Simulation summary

- TiTa2CN2 (space group P-6m2), on the lattice of TiW2CN2: GGA-PBEsol product of resistivity and electron mean free path in the ab plane 8.036 10⁻¹⁶ Ω m², ρ_0λ along c 11.91 10⁻¹⁶ Ω m²
- hcp thallium, at 1.5 gigapascals: GGA-PBE product of resistivity and electron mean free path in the ab plane 12.67 10⁻¹⁶ Ω m², ρ_0λ along c 8.679 10⁻¹⁶ Ω m²
- PtRu2 (space group P-3m1): GGA-PBEsol product of resistivity and electron mean free path in the ab plane 3.777 10⁻¹⁶ Ω m², ρ_0λ along c 8.132 10⁻¹⁶ Ω m²
- Ag2Bi (space group R-3m): GGA-PBEsol product of resistivity and electron mean free path in the ab plane 10.71 10⁻¹⁶ Ω m², ρ_0λ along c 13.37 10⁻¹⁶ Ω m²
- Au₂BiSn (space group P6̄m2): GGA-PBEsol product of resistivity and electron mean free path in the ab plane 10.20 10⁻¹⁶ Ω m², ρ_0λ along c 12.72 10⁻¹⁶ Ω m², Voigt-Reuss-Hill Poisson ratio ν_VRH 0.390, longitudinal sound speed in the polycrystalline material 3.073 km s⁻¹, isotropic aggregate V_S 1.305 km s⁻¹, Debye temperature from elastic wave velocities 152.4 K
- RhPtTi₂ (space group P4/mmm): GGA-PBEsol product of resistivity and electron mean free path in the ab plane 6.242 10⁻¹⁶ Ω m², ρ_0λ along c 6.388 10⁻¹⁶ Ω m²
- AgCuAl2 (space group P-6m2): GGA-PBE product of resistivity and electron mean free path in the ab plane 12.53 10⁻¹⁶ Ω m², ρ_0λ along c 12.03 10⁻¹⁶ Ω m²
- gamma-TiAl (space group P4/mmm), at 1.5 GPa: GGA-PBE product of resistivity and electron mean free path in the ab plane 8.252 10⁻¹⁶ Ω m², ρ_0λ along c 10.31 10⁻¹⁶ Ω m²
- D022 VNi₃: GGA-PBE product of resistivity and electron mean free path in the ab plane 11.96 10⁻¹⁶ Ω m², ρ_0λ along c 12.31 10⁻¹⁶ Ω m²
- HfNbCN (space group R3m), on the lattice of TiNbCN: GGA-PBE product of resistivity and electron mean free path in the ab plane 7.467 10⁻¹⁶ Ω m², ρ_0λ along c 12.59 10⁻¹⁶ Ω m²
- MoIr (space group P3̄m1), fixed RuIr cell: GGA-PBEsol product of resistivity and electron mean free path in the ab plane 5.419 10⁻¹⁶ Ω m², ρ_0λ along c 9.129 10⁻¹⁶ Ω m²
- Ag₂Sn (space group R3̄m): GGA-PBEsol product of resistivity and electron mean free path in the ab plane 8.930 10⁻¹⁶ Ω m², ρ_0λ along c 12.28 10⁻¹⁶ Ω m²
- yttrium diboride (space group P6/mmm), fixed MgB₂ cell: GGA-PBE product of resistivity and electron mean free path in the ab plane 7.190 10⁻¹⁶ Ω m², ρ_0λ along c 8.985 10⁻¹⁶ Ω m²
- MoAg (space group P4/nmm), fixed ZrAg cell: GGA-PBE product of resistivity and electron mean free path in the ab plane 9.324 10⁻¹⁶ Ω m², ρ_0λ along c 14.49 10⁻¹⁶ Ω m²
- TiWN (space group P3m1), fixed TiWC cell: GGA-PBEsol product of resistivity and electron mean free path in the ab plane 10.17 10⁻¹⁶ Ω m², ρ_0λ along c 9.089 10⁻¹⁶ Ω m²
- AlB2-type scandium diboride (space group P6/mmm), at 12 gigapascals: GGA-PBE product of resistivity and electron mean free path in the ab plane 9.046 10⁻¹⁶ Ω m², ρ_0λ along c 11.13 10⁻¹⁶ Ω m²
- PtTe2 (space group P-3m1): GGA-PBE product of resistivity and electron mean free path in the ab plane 18.36 10⁻¹⁶ Ω m², ρ_0λ along c 19.58 10⁻¹⁶ Ω m²
- MoSb (space group P6̄m2): LAK product of resistivity and electron mean free path in the ab plane 16.08 10⁻¹⁶ Ω m², ρ_0λ along c 14.55 10⁻¹⁶ Ω m²
- ordered Ti₀.₅Hf₀.₅C (space group R3̄m): GGA-PBEsol product of resistivity and electron mean free path in the ab plane 26.09 10⁻¹⁶ Ω m², ρ_0λ along c 21.47 10⁻¹⁶ Ω m²
- titanium (space group P6/mmm): LDA product of resistivity and electron mean free path in the ab plane 14.26 10⁻¹⁶ Ω m², ρ_0λ along c 16.31 10⁻¹⁶ Ω m²
- CoRhNiAl₃ (space group P4mm), fixed IrRhNiAl₃ cell: GGA-PBEsol product of resistivity and electron mean free path in the ab plane 12.21 10⁻¹⁶ Ω m², ρ_0λ along c 14.34 10⁻¹⁶ Ω m²
- IrCoNiAl₃ (space group P4mm): GGA-PBEsol product of resistivity and electron mean free path in the ab plane 11.94 10⁻¹⁶ Ω m², ρ_0λ along c 14.55 10⁻¹⁶ Ω m²
- TaMo3 (space group R-3m): GGA-PBEsol product of resistivity and electron mean free path in the ab plane 9.125 10⁻¹⁶ Ω m², ρ_0λ along c 7.630 10⁻¹⁶ Ω m²
- BiI₂ (space group I4/mmm): PBE+D3(BJ) product of resistivity and electron mean free path in the ab plane 15.82 10⁻¹⁶ Ω m², ρ_0λ along c 50.23 10⁻¹⁶ Ω m²
- WIrCoAl (space group P4mm): GGA-PBEsol product of resistivity and electron mean free path in the ab plane 13.90 10⁻¹⁶ Ω m²
- alpha-molybdenum diboride (space group P6/mmm): GGA-PBE product of resistivity and electron mean free path in the ab plane 5.565 10⁻¹⁶ Ω m², ρ_0λ along c 4.745 10⁻¹⁶ Ω m²
- Ru2NiCu (space group R-3m): GGA-PBEsol product of resistivity and electron mean free path in the ab plane 4.620 10⁻¹⁶ Ω m², ρ_0λ along c 7.911 10⁻¹⁶ Ω m²
- TaNi₂ (space group I4/mmm): GGA-PBE product of resistivity and electron mean free path in the ab plane 12.56 10⁻¹⁶ Ω m², ρ_0λ along c 15.44 10⁻¹⁶ Ω m²
- hcp potassium (space group P6₃/mmc): AM05 product of resistivity and electron mean free path in the ab plane 19.98 10⁻¹⁶ Ω m², ρ_0λ along c 19.96 10⁻¹⁶ Ω m², energy relative to the body-centred cubic (bcc) structure 26.52 meV atom⁻¹
- TiHfCO (space group R3m): GGA-PBEsol product of resistivity and electron mean free path in the ab plane 8.438 10⁻¹⁶ Ω m², ρ_0λ along c 23.93 10⁻¹⁶ Ω m²
- dibarium nitride (space group R3̄m), at 0.5 gigapascals: GGA-PBE product of resistivity and electron mean free path in the ab plane 24.57 10⁻¹⁶ Ω m², ρ_0λ along c 104.3 10⁻¹⁶ Ω m²
- NiAs-type BiPt: GGA-PBE product of resistivity and electron mean free path in the ab plane 9.089 10⁻¹⁶ Ω m², ρ_0λ along c 12.12 10⁻¹⁶ Ω m²